DFT results

* monoclinic Ca2HfZrSb2P2 (No. 10): PBEsol longitudinal speed of sound in a polycrystal 4.667 km/s, transverse speed of sound in a polycrystal 2.677 km/s, elastic Debye temperature 307.7 K
* orthorhombic ordered Sn0.375Si0.125Ge0.5 (No. 38), +1% biaxial strain in the (100) plane: GFN1-xTB (tight binding) energy relative to the unstrained cell 1.546 meV/atom, mean in-plane stress, positive in tension 0.991 GPa
* orthorhombic Ca3SSe2 (No. 71): PBEsol transverse speed of sound in a polycrystal 3.232 km/s, elastic Debye temperature 367.5 K
* Sr2AgCuS4 (C2/m): PET-OMAD-S (machine-learned potential) formation energy -1.04 eV per atom